DFT results

crystal; method; result
F-43m NiMnSb(100) on Amm2 BaTiO3(100); r2SCAN+rVV10; "closest atomic contact across the interface 1.83 Å; interface dipole (ID) -0.98 eV"
Fm-3m PbSe (100)/Imma Zn2SnO4 (001) [spinel (100)] interface; r2SCAN+rVV10; closest atomic contact across the interface 2.38 Å
Pm-3m SrHg (100)/P2_1/c HfO2 (111) interface; r2SCAN+rVV10; "closest atomic contact across the interface 2.37 Å; interface dipole (ID) -0.15 eV"
Fd-3m YPt2 (110)/F-43m BP (110) interface; r2SCAN+rVV10; "closest atomic contact across the interface 2.22 Å; interface dipole (ID) -1.17 eV"
Fd-3m YIr2 (100)/I-4 ZnAl2Se4 (100) interface; r2SCAN+rVV10; "closest atomic contact across the interface 2.41 Å; interface dipole (ID) -2.00 eV"
Fm-3m Ag(110) on P63/mmc MnTe(0001); r2SCAN+rVV10; "closest atomic contact across the interface 2.85 Å; interface dipole (ID) -1.09 eV"
P63/mmc Co(0001) on R-3m RbNdSe2(0001); r2SCAN+rVV10; "closest atomic contact across the interface 3.31 Å; interface dipole (ID) 2.85 eV"
Pm-3m ScAl3 (110)/F-43m CdTe (110) interface; r2SCAN+rVV10; "closest atomic contact across the interface 2.62 Å; interface dipole (ID) -0.87 eV"
I-42d MgGeP2 (101)/I-42d AgGaS2 (101) interface, coincidence cell 3; r2SCAN+rVV10; minimum atom–atom separation across the interface 2.37 Å
Cmcm YSi(010) on F-43m BeS(110); r2SCAN+rVV10; "closest atomic contact across the interface 2.66 Å; interface dipole (ID) -1.39 eV"
Pm-3m PrCd (110)/Ia-3 Y2O3 (110) interface; r2SCAN+rVV10; "closest atomic contact across the interface 2.35 Å; interface dipole (ID) 1.87 eV"
P42/mnm TaO2(100) on R-3c Al6Ge5(10-11); r2SCAN+rVV10; closest atomic contact across the interface 1.80 Å
Pm-3m NbIr3 (110)/F-43m NdPdBi (110) interface; r2SCAN+rVV10; "closest atomic contact across the interface 2.71 Å; interface dipole (ID) 1.03 eV"
P4/mmm CoPt (101)/R-3 CrI3 (0001) interface; r2SCAN+rVV10; "closest atomic contact across the interface 2.76 Å; interface dipole (ID) 0.20 eV"
P6_3/mmc C (0001)/F-43m SiGe (110) interface; r2SCAN+rVV10; "closest atomic contact across the interface 3.43 Å; interface dipole (ID) -0.73 eV"
P6_3/mmc Ti2AlC (0001)/P-3m1 BaMg2Bi2 (0001) interface; r2SCAN+rVV10; "closest atomic contact across the interface 2.91 Å; interface dipole (ID) 1.64 eV"